Computed values

Within r²SCAN, an O atom (bonded to 3 Ga; 3.52 Å from the defect) at an O vacancy (charge +2; the missing O was bonded to 3 Ga; nearest metals Ga at 2.3 Å, Ga at 2.4 Å, Ga at 2.7 Å, Ga at 3.0 Å and Ga at 3.3 Å) in amorphous-phase Ga2O3 (remark: not checked against measurements; a learned potential made the glass; without the cell's charged background, about 0.2 eV higher per unit of positive charge; with the core hole its sign may differ) is found to have an initial-state O 1s binding-energy shift (relative to its element's mean in the defect-free film) of -0.45 eV and an initial-state O 1s binding-energy shift (relative to the same atom without the defect) of -0.58 eV.
the seventh transition state in the aqueous cleavage of the Si-N bond of Si(NH2)F2-NHSiH3 (a cluster model of silicon nitride) by water (helped by H3PO4) (3 further explicit waters, etchant at 1 mol/L, associative path; at this point: H transfer) was studied in B3LYP-D4/C-PCM, where its Si-N distance (bond to the leaving group) equals 1.959 Å and its magnitude of the imaginary frequency equals 615 cm-1.
a normal Si-O bond near the amorphous SiO2/amorphous InGaZnO4 interface (model 2) (2.1 Å into the amorphous SiO2 from interface 1, total charge 0, reaction: Si-O + H2 → Si-H + H-O) was studied in RPBE (remark: one path at one site in one model; may include a change elsewhere in the stack; the reactants have a lower arrangement; not checked against measurements), where its forward barrier equals 2.23 eV and its reaction energy (final less initial state) equals 1.26 eV.
Within r²SCAN+rVV10, niobium- and nitrogen-doped tetragonal Hf0.5Zr0.5O2 (space group P42/nmc) with Nb on 6.25% of the cation sites and N on 3.12% of the anion sites (fully relaxed Hf15Zr15Nb2O62N2 supercell, one special quasi-random structure) (remark: not checked against measurements) is found to have a mean optical permittivity of 5.10.
Within r²SCAN, interstitial O at the RuAl(110)/Ti-terminated TiN(111) interface (most favorable segregation site, 1 solute per 1.64 nm², supercell with 13:21 surface cells, rotation angle 11.3°, in-plane strains in TiN of 1.7% and -1.2%) (remark: an idealized interface, with no sites tried inside the TiN) is found to have a shortest O-Al distance from the solute of 1.87 Å, a shortest O-Ti distance from the solute of 1.99 Å, a shortest O-Ru distance from the solute of 2.13 Å, a Bader charge of the O solute of -1.47 e and a Voronoi volume of the O solute of 9.5 Å³.
rutile-phase TiO2 containing 1 Nd in place of Ti and 1 F in place of O per 8 formula units (lowest in energy of the arrangements tried, relaxed to σ_ij = 0, P1 space group, indexed on the ideal rutile cell with a ≤ b) was studied in DFT-LDA (remark: not checked against measurements; the rutile cell is partly reconstructed; undoped rutile TiO2 comes out much too soft; includes local shifts around the defects), where its mean polar displacement of Ti along a equals 0.031 Å, its mean polar displacement of Ti along b equals 0.034 Å and its mean polar displacement of Ti along c equals 0.004 Å.
A missing Si atom (VSi) in sinoite (disilicon dinitride oxide) (charge -1, spin 1/2, about C1 symmetry, nucleus: Si with 1 O at 1.63 Å and 3 N at 1.71 to 1.74 Å, 1.71 Å from the atom with the most spin, the higher in isotropic coupling's size of 2 such) was studied in DD-PBE0 on HSE06 geometries (remark: this charge is never the stable one), where its net spin on the atom (in its Voronoi cell) equals 0.005 electrons.
Within ωB97M-V//ωB97X-D3(BJ), the protonolysis reaction MoO2I2(g) + N2H4(g) → MoO2(NH2NH)I(g) + HI(g) (remark: this method missed its lab check on activation energies) is found to have a transition-state enthalpy at 298 K (relative to the separated reactants, singlet path, step 1 of 2) of -7.0 kJ/mol.
Within r²SCAN, an O atom (bonded to 2 Ga and 1 Zn at 1.81 to 1.92 Å) in melt-quenched amorphous InGaZnO4 (quench rate 3 K/ps) (defect-free, melt-quenched sample 4) (remark: such values missed their lab check; a learned potential made the glass) is found to have a quadrupole coupling C_Q of ¹⁷O of 5.79 MHz and a field-gradient asymmetry η of 0.17.
Within r²SCAN-D4/SMD//B3LYP-D4, the aqueous cleavage of the Si-O bond of Si(CH3)(OH)2-OSiH3 (a cluster model of a low-k organosilicate) by water (helped by H2PO4⁻) (3 further explicit waters, etchant at 1 mol/L, associative path) (remark: this method missed its lab check) is found to have a Gibbs energy barrier at 25 °C (largest rise from the reactants or any minimum reached first) of 76.0 kJ/mol and a log10 of the Eyring rate per bond in s⁻¹ (25 °C, 1 mol/L of etchant) of -0.5.
polar orthorhombic (Pca21) HfO2 with Si on 6.25% of the cation sites ((001) film at -3% biaxial strain, one quasi-random Hf30Si2O64 cell) was studied in r²SCAN+rVV10 (remark: not checked against measurements), where its lattice constant a equals 5.112 Å, its lattice constant b equals 4.838 Å and its lattice constant c equals 5.133 Å.
gaseous MnH(CO)2⁺ (cation of: dicarbonylhydridomanganese) was studied in ωB97M-V//ωB97X-D3(BJ), where its ground-state spin multiplicity equals 6.
Within HSE, F_O in amorphous In-Ga-Zn-O (In:Ga:Zn = 2:1:3) (at the oxygen site bound to zinc at 1.94 and 1.97 Å and to indium at 2.12 and 2.27 Å prior to defect formation) (remark: a learned potential made the glass; not checked against measurements; one site in one model; the ion has left its site, so it's more like an interstitial near a neutral vacancy) is found to have a transition level below conduction band (+1/-1) of -0.52 eV.
Within scalar-relativistic r²SCAN, an isolated system of one neutral carbon atom and one neutral selenium atom (spin treatment: unrestricted, state: lowest found) is found to have a net number of unpaired spins (0.9 Å apart) of 0.00, a net number of unpaired spins (1 Å apart) of 0.00, a net number of unpaired spins (1.1 Å apart) of 0.00, a net number of unpaired spins (1.2 Å apart) of 0.00, a net number of unpaired spins (1.3 Å apart) of 0.00 and a net number of unpaired spins (1.4 Å apart) of 0.00.
Within r²SCAN ΔSCF on r²SCAN+rVV10 geometries, a C atom (in CH2O; bonded to 2 H and O, and to O of the surface) of reacted HCHO (turned into CH3O2 (with OH from the slab, on Hf)) on am-HfO2 with a surface OH concentration of 6.7 per nm² (adsorbed at a surface density of 0.84 × 10¹⁴ per cm²) (remark: not checked against measurements; one small patch, and a learned potential made the glass; other products may be lower) is found to have a core-level C 1s binding-energy shift (relative to C bonded to 2 H and O in gaseous HCHO) of -2.71 eV, an initial-state part of the C 1s shift (relative to C bonded to 2 H and O in gaseous HCHO) of -0.63 eV and a final-state (screening) part of the C 1s shift (relative to C bonded to 2 H and O in gaseous HCHO) of -2.08 eV.
Within RPBE-D3//r²SCAN+rVV10, CH4 adsorbed on dehydrated a-SiO2 with strained, exposed Si sites and a free OH density of 1.4 nm⁻² (molecular adsorption, coverage 0.69 nm⁻²) (remark: the same calculation in r2SCAN+rVV10 missed its lab check; one small patch, and a learned potential made the glass; the surface is metastable, as it has a lower form) is found to have an adsorption energy (negative if bound) of -0.26 eV.
Within harmonic transition-state theory on rev-vdW-DF2, cleavage of oxygen from surface-bound CH3C(O)CHC(CH2)O, with CH3C(O)CHCCH2 and O both staying adsorbed, on NiSi2(111) terminated by silicon (remark: this method missed its lab check on barriers; the surface itself rearranges) is found to have a log10 of the forward rate constant in s⁻¹ (200 °C) of 6.1, a log10 of the forward rate constant in s⁻¹ (300 °C) of 7.2, a log10 of the forward rate constant in s⁻¹ (400 °C) of 8.0 and a log10 of the backward rate constant in s⁻¹ (300 °C, per site at unit coverages) of 7.2.
Within non-spin-polarized r²SCAN+rVV10//rev-vdW-DF2, CH2OH* dissociation into CH2* and OH* on Rh(111) (remark: the same calculation in rev-vdW-DF2 missed its lab check; these minima needn't be the lowest) is found to have a forward barrier from the local minimum just before the transition state of 0.932 eV and a reverse barrier from the local minimum just after the transition state of 1.263 eV.
One impact of a neutral 50 eV Ar atom on p(2×2) buckled-dimer model of the bare Si0.5Ge0.5(100) surface (incident at 75° from the normal, on a line that passes 1.98 Å from Ge at the top and 1.95 Å from Si 0.9 Å below the top, slab at 0 K, at the moment of the greatest force on the projectile) was studied in r²SCAN (remark: not checked against measurements; one trajectory, not a mean), where its potential energy (relative to the slab at rest and the projectile far away) equals 4.06 eV.
An In atom (bonded to 5 O; 3.86 Å from the defect) at an O vacancy (charge +2; the missing O was bonded to 2 In, 1 Ga and 1 Zn; nearest metals Ga at 2.1 Å, Zn at 2.4 Å, In at 2.4 Å, In at 2.6 Å and Ga at 3.2 Å) in a-InGaZnO (In:Ga:Zn = 2:1:2) was studied in r²SCAN (remark: not checked against measurements; a learned potential made the glass; without the cell's charged background, about 0.2 eV higher per unit of positive charge; with the core hole its sign may differ), where its initial-state In 1s binding-energy shift (relative to its element's mean in the defect-free film) equals 0.60 eV and its initial-state In 1s binding-energy shift (relative to the same atom without the defect) equals 0.12 eV.
an isolated system of one neutral rhodium atom and one neutral tellurium atom (spin treatment: unrestricted, state: lowest found) was studied in scalar-relativistic Hartree-Fock (remark: unlike r2SCAN's), where its net number of unpaired spins (0.35 Å apart) equals 5, its net number of unpaired spins (0.45 Å apart) equals 3, its net number of unpaired spins (1.5 Å apart) equals 3, its net number of unpaired spins (1.6 Å apart) equals 3 and its net number of unpaired spins (1.8 Å apart) equals 3.
Within DD-RSH-CAM, interstitial Si in alpha-AlF3 in R-3c (remark: a lower state may be missing; the host's gap may be too wide; this method missed its lab check) is found to have a transition level above valence band (+2/0) of 9.45 eV, a transition level below conduction band (+2/0) of 6.06 eV, a transition level above valence band (0/-1) of 12.01 eV, a transition level below conduction band (0/-1) of 3.51 eV, a transition level above valence band (-1/-2) of 13.26 eV and a transition level below conduction band (-1/-2) of 2.26 eV.
a wurtzite-type AlN(0001) layer contacted on both sides by grounded VN(110) electrodes (single-domain film of 8 cation layers, sharp interfaces, rocksalt VN electrodes strained to the film lattice) was studied in RPBE on r²SCAN+rVV10 geometries (remark: the same calculation in r2SCAN+rVV10 missed its lab check; the electrode is strained by up to 7.3%; an electrode reconstructed; includes any change in the interface's bonding), where its change in the electron barrier on polarization switching (pointing away from the electrode minus toward it) equals 0.46 eV.
The reaction [C6H6N]* + Mo(NtBu)2(NMe2)2 → NMe2* + [C6H6N]Mo(NtBu)2(NMe2)* (Mo(NtBu)2(NMe2)2 = bis(tert-butylimido)bis(dimethylamido)molybdenum) at a full inhibitor layer of aniline (bound by aniline → C6H6N* + ½ H2; 2.6 per nm²), less one molecule per cell, on clean molybdenum (110) surface (1.54 nm² supercell, gas pressure 10 Pa) was studied in transition-state theory on r²SCAN+rVV10 (remark: not checked against measurements; an unconfirmed saddle; the product can fall back, so it assumes a further step that takes 1 s; with estimated vibrations), where its log10 of the net rate per site in s⁻¹, ignoring competing reactions (150 °C) equals 1.9, its log10 of the net rate per site in s⁻¹, ignoring competing reactions (250 °C) equals -2.2 and its log10 of the net rate per site in s⁻¹, ignoring competing reactions (350 °C) equals -4.9.
Within HSE06 on r²SCAN+rVV10 geometries, polar orthorhombic (Pca21) Hf0.5Zr0.5O2 with uncompensated vacancies on 1.56% of the O sites ((001) film at -2% biaxial strain, one quasi-random Hf16Zr16O63 cell, uniform polarization reversal with oxygen crossing the cation planes, through Pbcm) (remark: not checked against measurements) is found to have a switching barrier of 149.1 meV per formula unit.
gaseous Ta(SH)5 (name: pentakis(sulfanyl)tantalum) was studied in binary-encounter-Bethe (BEB) theory on Hartree-Fock orbitals with an ωB97M-V threshold (remark: not checked against measurements; Hartree-Fock's electronic state may differ from DFT's), where its electron-impact ionization rate coefficient (Maxwellian electrons, kT = 2 eV) equals 7.1e-16 m³/s, its electron-impact ionization rate coefficient (Maxwellian electrons, kT = 3 eV) equals 5.8e-15 m³/s, its electron-impact ionization rate coefficient (Maxwellian electrons, kT = 5 eV) equals 3.7e-14 m³/s and its electron-impact ionization rate coefficient (Maxwellian electrons, kT = 10 eV) equals 1.8e-13 m³/s.
An ordered monolayer of the carboxylic acid C19H38O2 (R-COOH → RCOO* + ½ H2, R = octadecyl) on bare Ta(110) substrate (2-molecule cell, 3.72 molecules/nm²) was studied in optB88-vdW on rev-vdW-DF2 geometries (remark: not checked against measurements; a carboxylate has bent over, and binds through its carbon too), where its reaction energy per molecule (from the uncoated surface and the gas, negative if favourable) equals -4.91 eV.
the reaction MoH2(Cp)* → MoH(Cp)* + H* on Si-terminated tetragonal MoSi2(112) was studied in RPBE//rev-vdW-DF2, where its activation barrier from the adsorbed reactant equals 0.02 eV.
Ir single atom + V_S(top) + V_S(bottom), same column, in free-standing 1H-NbS2 monolayer (at its final position after adsorption) was studied in rev-vdW-DF2, where its Bader charge of Ir equals -0.82 e, its Hirshfeld moment of Ir equals 0.00 μB, its net spin moment equals 0 μB and its shortest Ir-Nb distance equals 2.44 Å.
the gas-phase dissociative electron attachment e⁻ + HfCp2H → HfCpH + Cp⁻ was studied in PBE0-D3(BJ)//ωB97X-D3(BJ) (remark: not checked against measurements; a ground state's spin is unsure; a structure keeps a stray imaginary mode), where its thermochemical threshold energy at 0 K equals 3.13 eV.
Within dielectric-dependent range-separated hybrid r²SCAN, N_S defect in a free-standing 2H-MoS2 monolayer (remark: such values missed their lab check) is found to have a transition level above valence band (+1/0) of 0.28 eV, a transition level below conduction band (+1/0) of 2.48 eV, a transition level relative to the vacuum level (+1/0) of -6.38 eV, a transition level above valence band (0/-1) of 1.39 eV, a transition level below conduction band (0/-1) of 1.36 eV and a transition level relative to the vacuum level (0/-1) of -5.26 eV.
the Hf-Ni compound HfNi3 in P63/mmc (at the r2SCAN equilibrium geometry) was studied in GGA-PBEsol, where its mean Fermi velocity equals 3.91 ×10⁵ m/s.